Simulation summary

[r2SCAN meta-GGA] zinc-blende gallium(III) arsenide, point defect Fe_i, q = +1, spin state 2S = 3: d(Fe–Ga) for the 3 closest Ga atoms = 2.56 angstrom, radial force constant kr between Fe and each of its 3 nearest Ga neighbours = 2.7 eV/Å², interatomic distance r(Fe–Ga) to the 4th closest Ga atom = 2.60 angstrom, k_stretch(Fe–Ga) for the 4th nearest Ga = 2.9 eV/Å², d(Fe–As) for the 3 closest As atoms = 2.78 angstrom, radial force constant kr between Fe and each of its 3 nearest As neighbours = 0.7 eV/Å²